Computed values

[HSE06] praseodymium oxybromide (P4/nmm), Br_{i} (remark: 4f levels left out): (+1/0) CTL above the VBM = 1.81 eV, donor ionization energy (+1/0) = 3.71 eV, acceptor ionization energy (0/-1) = 1.96 eV, (0/-1) CTL below the CBM = 3.57 eV